Computed values

Task: estimate the DFT-LDA result for Mo2SnPbO8 (space group P21) (remark: doubtful: it includes the strain energy of another functional's geometry).
Answer: ΔE_mix vs. P213 MoSnO4 and P213 MoPbO4 -1.626 meV/atom